Calculated properties

binary-encounter-Bethe (BEB) theory on G0W0 levels//ωB97X-D3(BJ) run on gaseous Zr(O)H2, name: dihydridooxozirconium (remark: not checked against measurements) finished: σ_ion (total, electron impact, 100 eV) = 7.52 Å², σ_ion (total, electron impact, 200 eV) = 5.98 Å², σ_ion (total, electron impact, 500 eV) = 3.54 Å², σ_ion (total, electron impact, 1000 eV) = 2.15 Å²